- nickel monosilicide (NiSi) (Pnma), freestanding 1.11-nm-thick (001)-oriented thin film, atomic layers: 16, termination: Si on Ni (both surfaces), as-cut outer layer spacing: 0.59 Å, adsorbate: Cl (ordered, top surface), coverage: 5.9 atoms/nm²: r2SCAN meta-GGA DOS at E<sub>F</sub> per conductor atom 0.379 states/(eV atom)